{"compound": "MnAu5", "space_group": "P-62m, #189", "method": "DFT-r2SCAN", "states at the Fermi level [per eV per atom]": 0.31}
{"compound": "Li2Mn3SnO8", "space_group": "Cmc2_1, #36", "method": "r2SCAN+U", "energy above hull [meV/atom]": 11, "density [g/cm³]": 4.88, "formation energy with spin-orbit coupling [eV/atom]": -2.072}
{"compound": "MgZnTeSe", "space_group": "R3m, #160", "method": "r2SCAN+rVV10", "electrons per atom (filled shells, Se 4p)": 5.4, "band centre from the valence band top (filled shells, Se 4p) [eV]": -2.61}
{"compound": "Tl3ICl2", "space_group": "Immm, #71", "method": "r2SCAN+rVV10", "calculated least direct gap [eV]": 2.14, "calculated band gap with spin-orbit coupling [eV]": 1.89}
{"compound": "BiCuTeO6", "space_group": "P2/c, #13", "method": "r2SCAN shifted to the HSE06 gap", "calculated onset above band gap [eV]": 0.05, "onset of direct absorption at 10 per μm [eV]": 2.05, "direct absorption at 589 nm [per μm]": 16, "efficiency of an ideal solar cell 0.5 μm thick by direct absorption [%]": 24.0}
{"compound": "Sr2MgPd2", "space_group": "Fdd2, #43", "method": "DFT-r2SCAN", "mean Bader basin volume (Sr) [Å³]": 21.5, "mean Bader basin volume (Mg) [Å³]": 13.9, "mean Bader basin volume (Pd) [Å³]": 36.2}
{"compound": "Mg2Pt4Al3", "space_group": "Cmce, #64", "method": "DFT-r2SCAN", "colour CIELAB (L*)": 83, "colour CIELAB (a*)": 1, "colour CIELAB (b*)": 8, "colour CIELAB (C*)": 8}
{"compound": "In3AlAs4", "space_group": "P-43m, #215", "method": "r2SCAN+rVV10 shifted to the HSE06 gap", "direct absorption at 589 nm [per μm]": 6.3, "efficiency of an ideal solar cell 0.5 μm thick by direct absorption [%]": 29.6}